compound & symmetry & functional & result \\
\hline
Cs$_{2}$KCoH$_{6}$ & #225 & PBEsol & arithmetic mean of the Voigt and Reuss shear moduli 13.65 GPa; E$_{VRH}$ 34.60 GPa; elastic stiffness coefficient c$_{11}$ 37.84 GPa; elastic stiffness coefficient c$_{12}$ 18.21 GPa; elastic stiffness coefficient c$_{44}$ 17.03 GPa \\
Sr2AgGa3 & Pmm2 & PET-OMAD-S (machine-learned potential) & arithmetic mean of the Voigt and Reuss shear moduli 22.02 GPa; E$_{VRH}$ 56.03 GPa; VRH Poisson's ratio 0.273; polycrystalline longitudinal sound velocity 3.623 km s⁻¹; aggregate shear-wave velocity V$_{S}$ 2.026 km s⁻¹; Debye temperature (elastic) 228.4 K \\
YHAt$_{2}$ & #194 & rVV10 & arithmetic mean of the Voigt and Reuss shear moduli 14.86 GPa; E$_{VRH}$ 38.02 GPa; elastic stiffness coefficient c$_{11}$ 74.75 GPa; elastic stiffness coefficient c$_{12}$ 23.39 GPa; elastic stiffness coefficient c$_{13}$ 10.28 GPa \\
CdGePBi & #24 & PET-OMat-S+D3(BJ) (machine-learned potential) & arithmetic mean of the Voigt and Reuss shear moduli 15.98 GPa; E$_{VRH}$ 43.10 GPa; VRH Poisson's ratio 0.349; polycrystalline longitudinal sound velocity 3.288 km s⁻¹; aggregate shear-wave velocity V$_{S}$ 1.584 km s⁻¹; Debye temperature (elastic) 175.2 K \\